the aluminum rhodium oxide AlRhO3 in R3m, no. 160 was studied in DD-r2SCANH with spin-orbit coupling, where its excess of the least direct gap over the band gap by DD-r2SCANH equals 0.06 eV. BaIO2Sb in Cmcm, no. 63 was studied in DD-r2SCANH with spin-orbit coupling, where its excess of the least direct gap over the band gap by DD-r2SCANH equals 0.12 eV. tetragonal silver tetraiodomercurate was studied in DD-r2SCANH with spin-orbit coupling, where its excess of the least direct gap over the band gap by DD-r2SCANH equals 0.00 eV. Within DD-r2SCANH with spin-orbit coupling, Ag3AuSe2 in Cmme is found to have an excess of the least direct gap over the band gap by DD-r2SCANH of 0.00 eV. Within DD-r2SCANH with spin-orbit coupling, LiTlS in P4/nmm is found to have an excess of the least direct gap over the band gap by DD-r2SCANH of 0.53 eV. Within DD-r2SCANH with spin-orbit coupling, tellurium dioxide (TeO2) in Pna21, no. 33 is found to have an excess of the least direct gap over the band gap by DD-r2SCANH of 0.09 eV. Within DD-r2SCANH with spin-orbit coupling, PbLaSbO6 in P312 is found to have an excess of the least direct gap over the band gap by DD-r2SCANH of 0.09 eV. Gd2S3-type yttrium oxide was studied in DD-r2SCANH with spin-orbit coupling, where its excess of the least direct gap over the band gap by DD-r2SCANH equals 0.00 eV.